Within RPBE, the (001) surface of TiTa3Hg (P4/nmm) is found to have an Ead of H using RPBE of 0.42 eV, a ΔE_ads(OH) at the RPBE level of 0.69 eV and a relative adsorption energy Ead(H) − Ead(OH) at the RPBE level of -0.27 eV.
a Ni3Co2P3(001) slab (I-4m2) was studied in RPBE, where its Ead of H using RPBE equals -0.29 eV, its Ead of S using RPBE equals -0.31 eV and its difference in energy of adsorption (H minus S) at the GGA-RPBE level equals 0.02 eV.
Within RPBE, the (001) surface of RhPdAuIn2 (Pmc21) (remark: relaxed again to an a axis 12% longer than its try's) is found to have an Ead of H using RPBE of -0.16 eV.
Within RPBE, a HgCs5Cl4(105) slab (P4/mmm) (remark: relaxed again to a c axis 8% longer than its try's) is found to have an Ead of H using RPBE of 0.08 eV, a ΔE_ads(OH) at the RPBE level of -1.02 eV and a relative adsorption energy Ead(H) − Ead(OH) at the RPBE level of 1.11 eV.